Simulation summary

DFT-LDA gives the (010) face of Nb2AsP (#44) (slab thickness = 5.1 Å) a density of states within about 0.2 eV of the Fermi level of 0.898 states/eV per atom. r²SCAN gives the (100) face of TaTiSiGe (#59) (slab thickness = 5.4 Å) a density of states within about 0.2 eV of the Fermi level of 0.745 states/eV per atom. vdW-DF-C09 predicts that the (001) face of NbTa2Si6 (#21) (slab thickness = 13.2 Å) has a density of states within about 0.2 eV of the Fermi level of 0.670 states/eV per atom. AM05 predicts that the (111) surface of fluorite-type CoSi2 (Fm-3m) (6.2 Å film) has a density of states within about 0.2 eV of the Fermi level of 0.563 states/eV per atom. GGA-PBEsol predicts that the (10-10) face of FeSb (#194) (slab thickness = 6.8 Å) has a density of states within about 0.2 eV of the Fermi level of 1.555 states/eV per atom, a spin polarisation near the Fermi level of -51.94 % and a largest spin moment on one atom of 1.712 μB. DFT-LDA gives the (111) face of LuMg3 (#221) (slab thickness = 10.4 Å) a density of states within about 0.2 eV of the Fermi level of 0.810 states/eV per atom. PBE+D3(BJ) gives Sn2NbSe6 (#12) a density of states within about 0.2 eV of the Fermi level of 0.264 states/eV per atom. DFT-LDA predicts that Al2AgCo (#123) has a density of states within about 0.2 eV of the Fermi level of 0.361 states/eV per atom, a spin polarisation near the Fermi level of 0.87 % and a largest spin moment on one atom of 0.517 μB. GGA-PBEsol predicts that the (0001) face of lonsdaleite-type Sn (slab thickness 11.3 Å, H-passivated) (remark: doubtful) has a density of states within about 0.2 eV of the Fermi level of 0.021 states/eV per atom. DFT-LDA gives the (11-20) face of NbSi2C3 (#156) (slab thickness = 4.7 Å) a density of states within about 0.2 eV of the Fermi level of 0.239 states/eV per atom. DFT-LDA gives a (10-10)-oriented film of CrTe (~10 Å thick) a density of states within about 0.2 eV of the Fermi level of 0.634 states/eV per atom, a spin polarisation near the Fermi level of 35.25 % and a largest spin moment on one atom of 3.583 μB. PBE+D3(BJ) gives a nanosheet of ZrTe2 (#164) (N = 2 layers) a density of states within about 0.2 eV of the Fermi level of 0.318 states/eV per atom. RPBE predicts that the (100) face of W4BO (#119) (slab thickness = 6.5 Å) has a density of states within about 0.2 eV of the Fermi level of 0.454 states/eV per atom. GGA-PBEsol gives the (010) face of CoFe3 (#65) (slab thickness = 7.9 Å) a density of states within about 0.2 eV of the Fermi level of 0.949 states/eV per atom, a spin polarisation near the Fermi level of -35.41 % and a largest spin moment on one atom of 2.678 μB. GGA-PBE predicts that the (100) face of PdPtGe2 (#31) (slab thickness = 7.3 Å) has a density of states within about 0.2 eV of the Fermi level of 0.428 states/eV per atom. GGA-PBEsol gives a (0001) film of ReFe3 (about 10 Å thick ({0001} on the underlying hexagonal axes), with Ru for the outermost Fe) (remark: doubtful) a density of states within about 0.2 eV of the Fermi level of 1.038 states/eV per atom.